DFT results

Task: estimate the r2SCAN result for ZnO in P42/mnm.
Answer: electron mass (in the ab plane) 0.23 m_e and electron mass (along c) 0.20 m_e
Experiment gives ZnO (P63mc) an electron mass of 0.28 m_e (single crystal, in the basal plane, bare mass, magnetic field parallel to c, cyclotron resonance). Experiment gives ZnO (wurtzite, P63mc) an electron mass of 0.28 m_e (along c, 300 K).

Q: What does r2SCAN give for Pd3S8 in R-3?
A: The absorption of a small sphere in water (400 to 700 nm) is 28 μm²/μm³ and the absorption of a small sphere in water (700 to 1350 nm) is 8.9 μm²/μm³.